First-principles data

We ran PBEsol on HSE06 geometries on the vacancy-chlorine pair (V_O–Cl_O) in monoclinic zirconia (charge 0, spin 1/2, on the O site with 3 Zr at a mean 2.09 Å and the O site with 3 Zr at a mean 2.09 Å, about C1 symmetry, nucleus: Zr with 7 O at 2.07 to 2.27 Å, 3.09 Å from the atom with the most spin) (remark: not checked against measurements) and found that its e²qQ/h (⁹¹Zr) is -9.91 MHz.